Simulation summary

Task: estimate the GGA-PBEsol result for tetragonal Cl4K2Yb (space group I4/mmm).
Answer: formation enthalpy -2.1 eV atom⁻¹

Q: What does SOGGA give for monoclinic Bi2PdPtSr2 (space group Pc)?
A: The volume is 28 A^3/atom.

Task: estimate the optB88-vdW result for K2SnSTe2 (space group P3m1).
Answer: DOS near EF (about ±0.2 eV) 0.754 states/eV per atom

Q: What does AM05 give for tetragonal Mg2STe (space group P-4m2)?
A: The mixing energy relative to MgTe and MgS in the F-43m structure is 48.71 meV per atom.